Calculated properties

* Cd2Mn3O8 (No. 12): r²SCAN+U shear modulus μ 57 GPa, elastic modulus (E) 153 GPa
* AgCuReCl6 (R-3): r²SCAN+rVV10 E_f -0.80 eV/atom
* Na3BiO4 (P2/c), (10-1) surface: r2SCAN meta-GGA VBM depth below vacuum 5.52 eV
* HgBe3Te4 (No. 121): r²SCAN+rVV10 bulk modulus B 56 GPa
* CaIr2O6 (P-31m): r2SCAN meta-GGA (remark: the magnetic order is undecided) maximum local magnetic moment 0.73 Bohr magnetons, magnetization 0.00 T
* (210) H2SiCO surface (No. 83): r²SCAN+rVV10 surface energy σ 0.13 J m⁻²
* Rb8Sr8BiV7O32 (No. 1): r2SCAN meta-GGA mean atomic volume 16.3 Å³ per atom
* (0001) Zr6Pb4C3 surface (No. 166): r2SCAN meta-GGA (remark: on (0001), next to Pb) dissociative adsorption barrier of gas-phase H2O (r2SCAN) 1.57 eV, r2SCAN H2O* dissociation barrier 1.67 eV, E_TS for H2O dissociation in r2SCAN 1.57 eV, DFT-r2SCAN energy of side-by-side H2O dissociation products 1.22 eV
* VGeSi (No. 153): r2SCAN meta-GGA shear modulus μ 138 GPa, elastic modulus (E) 324 GPa
* (30-32) FeNiP surface (No. 189): r2SCAN meta-GGA WF 4.53 eV
* (110) Tl2Sn2S5 surface (No. 15): r²SCAN+rVV10 surface energy σ 0.34 J m⁻²
* TiSn6O8 (No. 216): DD-r²SCANH with spin-orbit coupling DD-r²SCANH E_g(min. direct) − E_g(fundamental) 0.03 eV
* Zr3SnO8 (No. 115): r2SCAN meta-GGA bulk modulus B 177 GPa
* ζ-V2O5 (C2/m), interstitial Cu: r2SCAN meta-GGA (remark: may include the filling of a band) Cu binding energy (one added atom) 1.04 eV
* NiCu5Ge2 (No. 123): r2SCAN meta-GGA D_calc 8.95 g/cm³, E_compound − E_competing phases 62 meV per atom, atomisation energy per atom 3.99 eV/atom, DOS(E_F) 0.36 per eV per atom
* KCdAlP2 (No. 10), neutral Cd vacancy defect, in the cadmium-rich limit: r2SCAN meta-GGA defect formation energy 2.27 eV